| Formula | System | Theory | Remark | Log10 of the rate constant of the reaction from the adsorbed state in s⁻¹ (250 °C) | Log10 of the reverse rate constant in s⁻¹ (250 °C) | Log10 of the reaction probability per collision (250 °C) |
|---|---|---|---|---|---|---|
| pristine Ru(0001) | reaction C6H9* + H2 → hexyne + H* at a full inhibitor layer of 3-hexyne (bound by hexyne → C6H9* + ½ H2; 3.2 per nm²), 1.57 nm² cell, gas at 10 Pa | transition-state theory on rev-vdW-DF2//r2SCAN+rVV10 | r2SCAN+rVV10 missed its lab check on layers' densities and losses; a barrierless path may exist; a higher saddle may lie on the way | 12.3 | 9.0 | -11.7 |